{"formula": "V3FeRu4", "sg": "R-3m", "xc": "DFT-r2SCAN", "real permittivity ε′ at 633 nm": 6.5, "dielectric loss factor ε″ at 633 nm wavelength": 37}
{"formula": "Pd5PtAl2", "sg": "Pbam", "xc": "DFT-r2SCAN", "real permittivity ε′ at 633 nm": 0.05, "dielectric loss factor ε″ at 633 nm wavelength": 32}
{"formula": "Sc2Zn16Al", "sg": "R3m, no. 160", "xc": "DFT-r2SCAN", "real permittivity ε′ at 633 nm": 3.1, "dielectric loss factor ε″ at 633 nm wavelength": 30}
{"formula": "MoPd4Pt5", "sg": "P4/mmm, no. 123", "xc": "DFT-r2SCAN", "real permittivity ε′ at 633 nm": -21, "dielectric loss factor ε″ at 633 nm wavelength": 23}